According to r2SCAN+U, monoclinic NiLaF7 (P2_1/c) has a computed VBM–CBM gap of 2.47 eV.

According to r²SCAN, rhombohedral RaFr2P2O6 (R-3m) has a m_e* of 0.49 m_0.